Calculated properties

Task: estimate the DFT (r2SCAN) result for the (11-20) CuPt-ordered In0.5Ga0.5P surface in R3m (8.0 Å slab).
Answer: ionization energy 5.54 eV